Computed values

formula, symmetry, functional, superconducting temperature by anisotropic Eliashberg theory in r2SCAN [K]
MgPdH, P4/mmm, anisotropic Eliashberg theory in r2SCAN, 2.1
hafnium tungsten rhenium germanide (Hf3W2ReGe3), Amm2, anisotropic Eliashberg theory in r2SCAN, 9.9
HfZrCu, I4mm, anisotropic Eliashberg theory in r2SCAN, 0.1
La-Au-Cd compound La2Au2Cd, P4/mbm, anisotropic Eliashberg theory in r2SCAN, 1.3